DFT results

compound & space group & case & method & remark & result \\
\hline
delafossite YCuO2 & #166 & H at an interstitial site & r2SCAN with HSE06 band edges & - & ZPL position for hole capture by a center of charge -1 2.28 eV; reorganization energy for hole capture by the q = -1 defect 0.48 eV; average phonon energy for hole capture in charge state -1 64 meV; lower limit on the Huang–Rhys factor for hole capture by a center of charge -1 7.6; classical barrier for nonradiative hole capture in charge state -1 1.67 eV; Eem (radiative h⁺ capture, initial charge -1) 1.80 eV \\
m-HfO2 & - & W incorporated on the Hf sublattice & DFT-r2SCAN & some electrons of W_Hf(-3) may be the host's own & (-/3-) level relative to the valence band maximum 4.78 eV \\
tetragonal Cu4CdZnSn2S8 & #111 & H at an interstitial site, in the growth environment that most promotes this defect & r2SCAN with HSE06 band edges & further charges may be stable & formation energy in the +1 charge state with the Fermi level at the valence band maximum 0.84 eV; formation energy in the -1 charge state with the Fermi level at the valence band maximum 2.97 eV \\
epsilon-W2C & - & isolated Mo impurity & DFT-r2SCAN & it replaces W & solution energy at the solubility limit -0.21 eV; solute misfit volume 0.1 Å³ per solute atom \\
cuspidine (Ca4Si2O7F2) & - & native F interstitial & r2SCAN with HSE06 band edges & - & unpaired electron count at charge +1 0.00; unpaired electron count at charge 0 1; unpaired electron count at charge -1 0.00 \\
CuPdRhS4 & Imma & (011) surface, ending in Pd over Cu and, on the other side, ending in Cu over 3 S & DFT-r2SCAN & - & avg. surface energy γs 0.83 J/m²; average tensile surface stress (τ11 + τ22)/2 -0.2 N/m \\
Sc2W3O12 & Pbcn & (100) surface, ending in O over O and WO & DFT-r2SCAN & - & theoretical Eg(surface) 4.26 eV \\
monoclinic Fe2Se3S & #6 & (100)-oriented surface, Se-terminated, with Fe beneath, from the bulk band edges & DFT-HSE06 & - & IP 6.27 eV \\
tetragonal Be2SnGeP4 & #82 & - & DFT-r2SCAN & - & mean atomic volume 18.7 Å³/atom \\
hexagonal C3H3InO6 & #173 & native O interstitial & r2SCAN+rVV10 with HSE06 band edges & - & (+/0) level relative to the valence band maximum 0.96 eV; (+/0) level's depth below the conduction band minimum 5.85 eV; (0/-) level relative to the valence band maximum 2.99 eV; (0/-) level's depth below the conduction band minimum 3.82 eV; (-/2-) level relative to the valence band maximum 4.14 eV; (-/2-) level's depth below the conduction band minimum 2.66 eV \\
orthorhombic ZnMnScS4 & #74 & (101)-oriented surface, terminated by half a layer of Sc, with Zn beneath & DFT-r2SCAN & - & electron work function 4.26 eV \\
monoclinic GaAlTe3 & #9 & Al vacancy defect, in the growth environment that most promotes this defect & r2SCAN+rVV10 with HSE06 band edges & further charges may be stable & formation energy with the Fermi level at midgap 0.96 eV \\